[r2SCAN+rVV10] MgHg2S3 (Cmc21), (1 1 0)-oriented surface, HgS termination above HgS, from the bulk band edges: ionisation energy = 5.54 eV
[HSE06 hybrid DFT] pseudobrookite-type FeTi2O5, (0 0 1)-oriented surface, FeO termination above O, from the bulk band edges: ionisation energy = 4.20 eV
[r2SCAN meta-GGA] defect chalcopyrite ZnGa2Se4, (1 0 0)-oriented surface, a half layer of Se termination above ZnGa2, from the bulk band edges: ionisation energy = 6.67 eV
[r2SCAN meta-GGA] Ba3MoO6 (C2/m), (11-1) surface, ending in O over BaMoO2, from the bulk band edges: ionisation energy = 5.05 eV
[HSE06 hybrid DFT] La4As2O3S6 (Iba2), (110) surface, ending in S over As and S, from the bulk band edges: ionisation energy = 5.94 eV
[r2SCAN meta-GGA] K2MoO3S (C2/m), (100) surface, ending in K over O, from the bulk band edges: ionisation energy = 4.17 eV
[r2SCAN meta-GGA] Zn4SeS3 (P-43m), (100) surface, ending in half a plane of Zn over SeS, from the bulk band edges: ionisation energy = 5.75 eV
[r2SCAN meta-GGA] Sr2Cu2CoO2Se2 (I4/mmm), (1 0 3)-oriented surface, CoO termination above SrCu, from the bulk band edges: ionisation energy = 3.99 eV
[r2SCAN+rVV10] NaCl-type CaTe, (1 1 0)-oriented surface, a half layer of CaTe termination above CaTe, from the bulk band edges: ionisation energy = 4.81 eV
[r2SCAN meta-GGA] Ag2GaBSe4 (I-4), (1 0 2)-oriented surface, Se termination above Ag2GaBSe, from the bulk band edges: ionisation energy = 5.64 eV
[r2SCAN meta-GGA] MgSn2O3 (Pnma), (0 0 1)-oriented surface, O termination above Sn, from the bulk band edges: ionisation energy = 4.86 eV
[HSE06 hybrid DFT] PbSnTe2 (R3m), (10-14)-oriented surface, Sn termination above Te, from the bulk band edges: ionisation energy = 4.17 eV
[HSE06 hybrid DFT] Bi2O2S (Pnnm), (1 1 0)-oriented surface, Bi termination above O, from the bulk band edges: ionisation energy = 4.98 eV
[HSE06 hybrid DFT] KNOF2 (Pnma), (0 0 1)-oriented surface, O termination above K, from the bulk band edges: ionisation energy = 7.58 eV
[HSE06 hybrid DFT] AgAlTeSe (Cc), (0 1 0)-oriented surface, AlSe termination above AgTe, from the bulk band edges: ionisation energy = 5.97 eV
[r2SCAN meta-GGA] stillwellite-type BaBPO5, (11-20)-oriented surface, 2 O termination above BaP, 2 O and 2 B, from the bulk band edges: ionisation energy = 7.01 eV